DFT results

V2Ca3O8(101) (No. 98) by r2SCAN (remark: may be polar) -> surface energy γ 0.93 J/m²
Cu11As(10-10) (No. 164) by r2SCAN -> surface energy γ 1.40 J/m²
Zn4PSeSCl(230) (No. 7) by r2SCAN (remark: perhaps lowered by a distortion) -> surface energy γ 0.42 J/m²
Cu7YO12(100) (No. 204) by r2SCAN -> surface energy γ 1.57 J/m²